DFT results

Experimentally, Co (P63/mmc) has a saturation moment per atom of 1.715 μB (hcp, 0 K). hcp Co was studied in DFT (PBEsol), where its net magnetic moment μ equals 1.58 μ_B/atom.